formula	symmetry	system	functional	remark	result
K3AgO2	Ibam	-	r²SCAN	-	electron effective mass 0.74 electron masses
BiInSe3	R3m	-	RPA@r²SCAN	-	formation energy -0.52 eV per atom
Cd3In2GaBi3S3	Cm	-	BEEF-vdW	-	density of states within about 0.4 eV of the Fermi level 0.091 states/eV per atom
Cr3MnAl2	P4mm	-	MACE-MPA-0 (machine-learned potential)	-	lowest optical phonon at the zone centre (negative if imaginary) 129.5 cm⁻¹
ordered Ga0.25Al0.75N	R3m	under 4 GPa pressure	vdW-DF3-opt1	-	volume 10.6 Å³ per atom
ordered Sn0.5Ge0.5Se0.5Te0.5	Pmc21	-	SCAN+rVV10	-	electron effective mass 0.29 electron masses
Sc2ZrIn	P4/mmm	-	DFT-LDA	-	elastic Debye temperature 332.6 K
ordered MgSe0.4Te0.6	I-4m2	-	HSE	-	volume 30.6 Å³ per atom
C	Fd-3m	+1.12% shear strain between [001] and [110]	AIREBO (force field)	-	lowest optical phonon at the zone centre (negative if imaginary) 1623 cm⁻¹
Ga7As2Sb5	R3m	-	GGA-PBEsol	-	shear modulus (Hill average) 31.89 GPa; Young's modulus (Hill average) 80.20 GPa; elastic constant C11 101.4 GPa; elastic constant C12 35.51 GPa; elastic constant C13 27.70 GPa; elastic constant C33 111.6 GPa
KTaF6	P42/mcm	-	HSE	-	calculated smallest direct gap 8.562 eV
Zr2CoIr3In2	C222	-	HSE	-	calculated band gap 0.00 eV
BaNi3Ag2	P6/mmm	-	PBEsol+DMFT	-	largest lasting moment of a d shell in the paramagnet 0.303 μB; largest instantaneous moment of a d shell 0.979 μB; mass enhancement of the quasiparticles 2.328
ScAgHfS4	Imma	-	PET-OMAD-S (machine-learned potential)	-	bulk modulus 77 GPa
Al4NP2As	Pmm2	-	r²SCAN+D3(BJ)-ATM	doubtful	hole mass (harmonic mean over directions) 0.394 m_e
Cd6ZnTe7	R3m	-	DFT-LDA	-	volume 32.6 Å³ per atom